Calculated properties

When Y2HfN3 (P-3m1) is calculated with r2SCAN meta-GGA, the calculated band gap with SOC is 0.00 eV.